First-principles data

Mo(C₂H₅)I₃(a) → Mo(C₂H₄)I₃(a) + H(a) on the Mo(110) facet
functional: harmonic transition-state theory on RPBE//rev-vdW-DF2
lg(k_fwd/s⁻¹) at 200 °C: 3.7
lg(k_fwd/s⁻¹) at 300 °C: 5.2
lg(k_fwd/s⁻¹) at 400 °C: 6.3
log10(k_rev/s⁻¹) at 300 °C, per site at unit coverages: 1.3

reaction Mo((CH3)3CN)2(N(CH3)2)(NH2)* → Mo((CH3)3CN)2(N(CH3)2)* + NH2* on Mo/N-terminated β-Mo2N(001)
functional: harmonic transition-state theory on r2SCAN+rVV10//rev-vdW-DF2
remark: the same calculation in rev-vdW-DF2 missed its lab check on barriers; the program warned about an electronic state
lg(k_fwd/s⁻¹) at 200 °C: 2.0
lg(k_fwd/s⁻¹) at 300 °C: 4.0
lg(k_fwd/s⁻¹) at 400 °C: 5.4
log10(k_rev/s⁻¹) at 300 °C, per site at unit coverages: 9.0